Simulation summary

Compound; Space group; Case; Theory; Remark; Result
the gas-phase dissociative ionization e⁻ + Ta(NtBu)(OH)2 → Ta(NtBu)(OH)⁺ + OH + 2 e⁻; -; -; PBE0-D3(BJ)//ωB97X-D3(BJ); not checked against measurements; thermochemical threshold energy at 0 K 11.93 eV
α-cristobalite SiO2(101) slab with single (Q3) silanols at a coverage of 4.9 nm⁻²; -; "O atom (in a molecule with no bond to the surface; bonded to H and C; accepting 2 H bonds from O, donating an H bond to O) of intact adsorbed iPrOH, coverage = 0.61/nm2"; PBEsol ΔSCF on r2SCAN+rVV10 geometries; not checked against measurements; core-level O 1s binding-energy shift (relative to O bonded to H and C in gaseous iPrOH) 0.12 eV
(2×1)-reconstructed Si0.5Ge0.5(100) with each dimer atom capped by one Cl; -; reaction Cl* + Si2H6 → H* + SiH2(SiH3)Cl, 1.22 nm² surface unit cell; rev-vdW-DF2//r2SCAN+rVV10; "r2SCAN+rVV10 missed its lab check on barriers; a lower path may exist; one random arrangement of the alloy"; transition-state energy (relative to the separated reactants) 1.10 eV
non-crystalline In–Ga–Zn oxide with [In]:[Ga]:[Zn] = 4:2:3; -; "O atom (bonded to 1 Ga and 2 Zn; to 1 In, 1 Ga and 2 Zn without the defect; 3.01 Å from the defect) at an O vacancy (charge +2; the missing O was bonded to 1 In, 2 Ga and 1 Zn; nearest metals In at 2.2 Å, Ga at 2.2 Å, Ga at 2.4 Å, Zn at 3.1 Å and Ga at 3.2 Å)"; LAK on r2SCAN geometries; "such values missed their lab check; a learned potential made the glass; the structure isn't a minimum in HSE06"; quadrupole coupling C_Q of ¹⁷O 3.53 MHz
tungsten disilicide; I4/mmm; Mo-for-Si substitution, rich conditions defined by equilibrium with the elemental solids or by vacancy formation energies falling to zero, other intermetallic or compound phases disregarded; PBEsol on r2SCAN geometries; "not checked against measurements; may not be converged with the cell's size"; "solution energy (W-rich, Mo from bulk Mo) 3.13 eV; solution energy (Si-rich, Mo from bulk Mo) 3.80 eV"
nitrogen incorporated in place of oxygen in an amorphous In-Zn-O network (In-to-Zn ratio of 2 to 1); -; former O site (originally 3 × In at 2.11/2.14/2.16 Å, 1 × Zn at 2.39 Å), E_F at CB edge, vs. 1/2 N2 and 1/2 O2; DD-PBE0; "a learned potential made the glass; not checked against measurements, and a related check on crystals missed; one site in one model"; "formation energy (charge +1) 5.33 eV; formation energy (charge -1) 4.70 eV"
CuAu-I Ga0.5Al0.5As; -; Pt-for-Al substitution, alloy with ordered site occupancies; r²SCAN; -; "Bader charge of the Pt atom (defect charge +2) -0.30 e; Bader charge of the Pt atom (defect charge -2) -0.49 e"
cyclo[C(CH2CH3)CH2CH2CH2CH2](ads) → cyclo[C(CH2CH3)CH2CH2CH2CH](ads) + H(ads) over Si-terminated NiSi2 (111); -; -; RPBE//rev-vdW-DF2; -; activation barrier from the adsorbed reactant 1.46 eV
Cl_Si in NbSi2(10-12) (Si termination, depth 0.4 Å); -; structural relaxation displaces chlorine from the site; RPBE on rescaled rev-vdW-DF2 geometries; the same calculation in rev-vdW-DF2 missed its lab check on pure metals; "substitution energy (Cl taken from gaseous HCl minus ½ H2, Si returned to solid Si) -0.65 eV; segregation energy (from the like site 4.1 Å deep, negative if this site is favored) -4.09 eV"
bare TiN(100); -; "bis(ethylbenzene)molybdenum adsorbed on a full inhibitor layer of 3-hexyne (bound by hexyne → C6H9* + ½ H2; 2.8 per nm²), less one molecule per cell,, 1.78 nm² cell"; optB88-vdW//r2SCAN+rVV10; "not checked against measurements; a structure isn't fully relaxed"; molecular adsorption energy (negative if bound) -1.22 eV
chlorinated α-Al2O3(0001), with 5.1 terminal Cl and 5.1 bridging OH per nm²; -; etch step *AlCl + *OH + HCl(g) → *AlCl-Cl + H2O(g) (HCl turning OH into H2O), surface unit cell of 1.37 nm²; rev-vdW-DF2//r2SCAN+rVV10; "not checked against measurements; the product is barely a minimum"; reaction energy (from the separated reactants to the adsorbed products, before desorption) 1.13 eV
(100) silicon with a 2×1 dimer reconstruction and every dimer atom singly I-terminated; -; etch step (*Si)2(*SiI)SiI + I2(g) → (*Si)(*SiI)SiI2 + *SiI (I2 breaking the Si-Si back bond), 1.18 nm² supercell; transition-state theory on HSE06-D3(BJ)//r2SCAN+rVV10; "r2SCAN+rVV10 missed its lab check on barriers; a higher saddle may lie on the way; a lower path may exist; includes the strain of a crowded layer"; "log10 of the rate of crossing the barrier in s⁻¹ (from the gas at 1 Torr, per free site, 25 °C) -34.8; log10 of the rate of crossing the barrier in s⁻¹ (from the gas at 1 Torr, per free site, 250 °C) -19.4; log10 of the rate of crossing the barrier in s⁻¹ (from the gas at 1 Torr, per free site, 600 °C) -11.0; log10 of the rate constant of crossing the barrier in s⁻¹ (from the adsorbed state, 25 °C) -30.5; log10 of the rate constant of crossing the barrier in s⁻¹ (from the adsorbed state, 250 °C) -12.4; log10 of the rate constant of crossing the barrier in s⁻¹ (from the adsorbed state, 600 °C) -2.8"
cubic diamond (carbon); -; interstitial Ge atom, in the lowest-energy configuration along its migration path; HSE06; the same calculation in r2SCAN missed its lab check; relaxation volume (charge 0) 21.1 Å³
near-interfacial V_O defect with one F atom added, a-SiO2 on a-InGaZnO4, model #2; -; within non-crystalline InGaZnO4, 0.5 Å from interface no. 2; HSE06; "one site in one model; the defect moves or rebonds away from this site; a lower structure may be missing; not checked against measurements"; "binding energy (positive if bound) relative to a free F atom (Fermi level at the VBM of amorphous InGaZnO4) 2.20 eV; binding energy (positive if bound) relative to a free F atom (Fermi level at mid-gap of amorphous InGaZnO4) 3.52 eV; binding energy (positive if bound) relative to a free F atom (Fermi level at the CBM of amorphous InGaZnO4) 4.83 eV"
vitreous GeO2; -; reaction Ge-O + H2 → Ge-H + H-O of one molecule with one Ge-O bond, single typical site: bond length 1.74 Å, Ge under attack with 4 O neighbors, departing O with 2 Ge neighbors and a bond angle of 126°; r2SCAN+rVV10; "a learned potential made the glass; reducing the cations instead may be far more favourable"; "zero-point correction to the transition-state energy (relative to the free gas and the empty glass) 0.10 eV; zero-point correction to the reaction energy (from the free gas and the empty glass) 0.25 eV"
gallium nitride; -; interstitial Au atom; HSE06; -; "distance from the Au atom to its nearest neighbour, N (charge +1) 1.94 Å; distance from the Au atom to its nearest neighbour, N (charge 0) 1.97 Å"
(010)-oriented monoclinic HfO2 between two (001)-oriented TiN electrodes with O added at an areal density of 7.5 nm⁻²; -; "Hf atom (bonded to 5 O at 1.99 to 2.13 Å; 2.1 Å from the defect's centre; 3.1 Å into the monoclinic HfO2(010) from the electrode's outer plane) at an O vacancy (1.6 Å into the monoclinic HfO2(010) from the electrode's outer plane) in a stack"; r2SCAN ΔSCF; "atoms' shifts narrowly missed their lab check; one small model of the interface; a lower structure may be missing; a final state screened by an electron from the metal, up to 1 eV under the poorly screened one; the frozen core made Hf's shifts 21% too large in test molecules"; core-level Hf 4f binding-energy shift (relative to the same atom without the defect) 0.27 eV
hydroxylated monoclinic ZrO2(-111), with 4.5 bridging OH per nm²; -; "surface O atom (bonded to 3 Zr, and to Si of the adsorbate; 0.7 Å below the adsorbate-free surface's top heavy atom) beside reacted SiH2I2 (split into SiH2 (on O and Zr), I (on Zr) and I (with no bond to the surface)), coverage 0.75 per nm²"; r2SCAN ΔSCF on r2SCAN+rVV10 geometries; "its lab check passed, but had no case like this; other products may be lower"; "core-level O 1s binding energy (from the vacuum level of the adsorbate-free surface, calibrated to one measured line) 535.76 eV; core-level O 1s binding-energy shift (relative to the substrate's own line) 1.10 eV; initial-state part of the O 1s shift (relative to the substrate's own line) 0.59 eV; final-state (screening) part of the O 1s shift (relative to the substrate's own line) 0.51 eV"
dissociation of adsorbed Mo(NH3)Cl3 into adsorbed Mo(NH2)Cl3 and H on Mo/N-terminated β-Mo2N(001); -; -; harmonic transition-state theory on RPBE//rev-vdW-DF2; -; "log10 of the forward rate constant in s⁻¹ (200 °C) 2.5; log10 of the forward rate constant in s⁻¹ (300 °C) 4.2; log10 of the forward rate constant in s⁻¹ (400 °C) 5.3; log10 of the backward rate constant in s⁻¹ (300 °C, per site at unit coverages) -1.0"
Cl substituting for W at the coincidence interface of tetragonal WSi2(110) with Ta-terminated WC-type TaN(0001); -; one solute atom per 0.71 nm², matched at 4:9 surface cells, rotated by 0.2°, TaN strained by 3.1% and 2.3%; r²SCAN; "not checked against measurements; an idealized interface, with no sites tried inside the TaN; the host has moments that may be an artifact; the conductor would break within itself first"; free-surface segregation energy from a substitutional site in bulk WSi2 (negative if bound) (solute on the TaN fracture surface) -8.50 eV
an isolated pair of neutral S and Sc atoms; -; lowest electronic state found, relative to the separate atoms; scalar-relativistic MP2; not checked against measurements; "interaction energy (0.15 Å apart) 11586.5 eV; interaction energy (0.2 Å apart) 6646.3 eV; interaction energy (0.25 Å apart) 4243.2 eV; interaction energy (0.3 Å apart) 2888.7 eV; interaction energy (0.35 Å apart) 1976.6 eV; interaction energy (0.4 Å apart) 1395.0 eV"
iron–palladium neutral-atom pair in isolation; -; lowest electronic state found, head-on collision, vs. center-of-mass energy; scalar-relativistic Hartree-Fock; not checked against measurements; "distance of closest approach (at 1000 eV) 0.603 Å; distance of closest approach (at 3000 eV) 0.427 Å"
vanadium–bromine neutral-atom pair in isolation; -; lowest state found, E(AB) − E(A) − E(B); scalar-relativistic PBE0; not checked against measurements; "interaction energy (1.2 Å apart) 49.01 eV; interaction energy (1.3 Å apart) 31.16 eV; interaction energy (1.4 Å apart) 19.44 eV; interaction energy (1.5 Å apart) 11.61 eV; interaction energy (1.6 Å apart) 6.309 eV; interaction energy (1.8 Å apart) 0.047 eV"
W (110), bare; -; "reaction HfCp(NMe2)3 → Hf(C5H5)(NMe2)2* + NMe2* (HfCp(NMe2)3 = (cyclopentadienyl)tris(dimethylamido)hafnium) at a full inhibitor layer of acetic acid (bound by AcOH → C2H3O2* + ½ H2; 7.4 per nm²), less one molecule per cell,, 1.48 nm² surface unit cell"; r2SCAN+rVV10; "not checked against measurements; from a constrained structure, not a true saddle; the inhibitors move aside, over an unknown barrier"; "transition-state energy (relative to the separated reactants) 4.47 eV; activation barrier (from the adsorbed state) 4.98 eV; shift of the transition-state energy by the inhibitor (inhibited less uninhibited surface, each at its best site) 7.44 eV"
bare cubic TaN(100), distorted; -; reaction HfI4 → HfI3* + I*, 1.54 nm² surface unit cell; RPBE//r2SCAN+rVV10; "not checked against measurements; a structure isn't fully relaxed; its electronic state is in doubt; the ideal slab's distortion is peculiar to this cell; the product is barely a minimum"; reaction energy (from the separated reactants to the adsorbed products) -1.06 eV
α-In2Se3-structured Ga2Se3 single layer; -; at -4% biaxial strain, in a form with sixfold metals and the middle anion centred (AbCaB), on the polar form's lattice; r2SCAN+rVV10; not checked against measurements; energy relative to the polar form 285.48 meV per 5-atom cell
fluorine incorporated in place of oxygen in an amorphous In-Zn-O network (In-to-Zn ratio of 1 to 1); -; on a fourfold-coordinated O site with In neighbors at 2.08, 2.09, 2.26 and 2.33 Å in the defect-free host; HSE06; "a learned potential made the glass; not checked against measurements; one site in one model"; reaction energy of filling the O vacancy (negative if favourable) (from ½F2, charge +2 when empty and +1 when filled, Fermi level at the conduction band minimum) -4.03 eV
one Pd atom on free-standing monolayer 1T-HfSe2 with two Se vacancies, one in each face and as close as they can be; -; where it lands; r2SCAN+rVV10; this method missed its lab check; distance from the sheet's mid-plane 1.47 Å
B2 on Al-terminated γ-TiAl(110); -; -; rev-vdW-DF2; this method missed its lab check; formation energy (against BH3(g) and H2(g)) -1.73 eV
vitreous Si2N2O; -; one H2O molecule, most favorable site in one cell, center to nearest glass atom 2.37 Å before insertion, shortest contact after insertion 1.72 Å for H–O; r2SCAN on r2SCAN+rVV10 geometries; "not checked against measurements; a learned potential made the glass; for the intact gas, which may also react with the glass"; solution energy (from the free gas, negative if bound) -0.48 eV
gaseous SiI; -; name: iodosilylidyne radical; ωB97M-V//ωB97X-D3(BJ); not checked against measurements; "vertical ionization energy 7.16 eV; vertical electron affinity 1.21 eV; adiabatic electron affinity 1.42 eV; anion vertical detachment energy 1.52 eV"
Ru (0001), bare; -; "reaction Ru(acac)2(CO)2 → Ru(acac)2(CO)* + CO* (Ru(acac)2(CO)2 = bis(acetylacetonato)dicarbonylruthenium) at a full inhibitor layer of (dimethylamino)trimethylsilane (bound by SiMe3(NMe2) → SiC5H14N* + ½ H2; 1.9 per nm²), less one molecule per cell,, 1.57 nm² surface unit cell"; r2SCAN+rVV10; "not checked against measurements; the inhibitors move aside, over an unknown barrier"; reaction energy (from the separated reactants to the adsorbed products) -3.49 eV